{"formula": "HfNb2CN2", "sg": "P3m1", "case": "(11-20)-plane biaxial strain: -2%", "xc": "DFT (r2SCAN)", "lattice constant a [Å]": 3.132, "unit-cell edge length c [Å]": 7.589, "mass density [g cm⁻³]": 10.23, "average nearest-neighbor distance [Å]": 2.182, "min. N–1NN distance [Å]": 2.156, "maximum first-shell N–neighbour separation r_max [Å]": 2.257}
{"formula": "Ag3Cu3Sn2", "sg": "Pm", "case": "-0.8% uniaxial strain parallel to [001]", "xc": "DFT-PBEsol", "lattice constant a [Å]": 7.591, "unit-cell edge length b [Å]": 4.497, "unit-cell edge length c [Å]": 7.594, "mass density [g cm⁻³]": 9.687, "average nearest-neighbor distance [Å]": 2.738, "min. Sn–1NN distance [Å]": 2.749}
{"formula": "MnZn3", "sg": "Pm-3m", "xc": "DFT-PBEsol", "remark": "not the ground state", "lattice constant a [Å]": 3.736, "mass density [g cm⁻³]": 7.994, "average nearest-neighbor distance [Å]": 2.642, "observed": "a = 3.85 Å (L1_2, alpha, stable below 320 C)"}
{"formula": "MnSe", "sg": "P6_3/mmc", "case": "external pressure of 4 GPa", "xc": "DFT-PBEsol", "remark": "not the ground state", "lattice constant a [Å]": 3.669, "mass density [g cm⁻³]": 6.901, "average nearest-neighbor distance [Å]": 2.529, "min. Se–1NN distance [Å]": 2.529, "maximum first-shell Se–neighbour separation r_max [Å]": 2.529, "volume strain εV [%]": -8.225, "observed": "MnSe (Fm-3m) at ambient pressure: density = 5.45 g/cm³; MnSe (NiAs type, P63/mmc) at ambient pressure: a = 3.87, c = 6.3 Å (powder, 4.2 K, neutron diffraction)"}
{"formula": "Eu2CrC4", "sg": "Ibam", "xc": "PBE+U", "lattice constant a [Å]": 8.046, "unit-cell edge length b [Å]": 10.33, "unit-cell edge length c [Å]": 5.432}
{"formula": "CrNbO4", "sg": "I-4m2", "xc": "DFT (r2SCAN)", "lattice constant a [Å]": 3.899, "unit-cell edge length c [Å]": 9.467, "mass density [g cm⁻³]": 4.820, "average nearest-neighbor distance [Å]": 1.979, "min. O–1NN distance [Å]": 1.973, "maximum first-shell O–neighbour separation r_max [Å]": 2.003}
{"formula": "Li2CoTiO4", "sg": "P2/m", "xc": "DFT-PBEsol", "lattice constant a [Å]": 4.917, "unit-cell edge length b [Å]": 2.872, "unit-cell edge length c [Å]": 5.181, "mass density [g cm⁻³]": 4.486, "average nearest-neighbor distance [Å]": 1.979, "∠(a, c) of the conventional cell [deg]": 110.9}
{"formula": "CdHgS2", "sg": "P3m1", "case": "+2% uniaxial strain along [11-20]", "xc": "DFT-PBEsol", "lattice constant a [Å]": 4.136, "unit-cell edge length c [Å]": 13.46, "mass density [g cm⁻³]": 6.191, "average nearest-neighbor distance [Å]": 2.539, "min. S–1NN distance [Å]": 2.531, "maximum first-shell S–neighbour separation r_max [Å]": 2.556}
{"formula": "LaScO3", "sg": "P3m1", "xc": "DFT-PBEsol", "lattice constant a [Å]": 3.680, "unit-cell edge length c [Å]": 5.787, "mass density [g cm⁻³]": 5.673, "average nearest-neighbor distance [Å]": 2.177, "observed": "LaScO3 (perovskite, Pnma): density = 5.786 g/cm³ (from unit-cell volume)"}
{"formula": "W2MoO9", "sg": "Cmmm", "case": "(001)-plane biaxial strain: -2.25%", "xc": "DFT (r2SCAN)", "lattice constant a [Å]": 7.238, "unit-cell edge length b [Å]": 12.51, "unit-cell edge length c [Å]": 3.814, "mass density [g cm⁻³]": 5.842, "average nearest-neighbor distance [Å]": 1.880, "min. O–1NN distance [Å]": 1.866}
{"formula": "Nb2CN", "sg": "P-3m1", "case": "+2% biaxial strain in the (0001) plane", "xc": "DFT-PBEsol", "lattice constant a [Å]": 3.073, "unit-cell edge length c [Å]": 5.365, "mass density [g cm⁻³]": 8.016, "average nearest-neighbor distance [Å]": 2.217, "min. N–1NN distance [Å]": 2.239, "maximum first-shell N–neighbour separation r_max [Å]": 2.239}
{"formula": "VMoC2", "sg": "P4/mmm", "case": "(110)-plane biaxial strain: +1.5%", "xc": "DFT-PBE", "lattice constant a [Å]": 3.039, "unit-cell edge length c [Å]": 4.331, "mass density [g cm⁻³]": 7.096, "average nearest-neighbor distance [Å]": 2.126, "min. C–1NN distance [Å]": 2.126, "maximum first-shell C–neighbour separation r_max [Å]": 2.172}
{"formula": "In8WSSe6", "sg": "P3m1", "case": "external pressure of 1.5 GPa", "xc": "r2SCAN+rVV10", "lattice constant a [Å]": 3.927, "unit-cell edge length c [Å]": 32.18, "mass density [g cm⁻³]": 6.214, "average nearest-neighbor distance [Å]": 2.604, "min. Se–1NN distance [Å]": 2.450, "maximum first-shell Se–neighbour separation r_max [Å]": 2.623}
{"formula": "SnZnGe2N4", "sg": "Cm", "xc": "DFT-PBEsol", "lattice constant a [Å]": 8.967, "unit-cell edge length b [Å]": 5.595, "unit-cell edge length c [Å]": 5.123, "mass density [g cm⁻³]": 6.000, "average nearest-neighbor distance [Å]": 1.899, "∠(a, c) of the conventional cell [deg]": 123.9}
{"formula": "Au3Ag2In2Sn3", "sg": "Pm", "case": "external pressure of 6 GPa", "xc": "DFT (r2SCAN)", "lattice constant a [Å]": 5.697, "unit-cell edge length b [Å]": 3.938, "unit-cell edge length c [Å]": 9.875, "mass density [g cm⁻³]": 10.96, "average nearest-neighbor distance [Å]": 2.806, "min. Sn–1NN distance [Å]": 2.739}
{"formula": "EuInO2Cl", "sg": "Cmcm", "xc": "PBE+U", "lattice constant a [Å]": 6.120, "unit-cell edge length b [Å]": 11.75, "unit-cell edge length c [Å]": 6.047}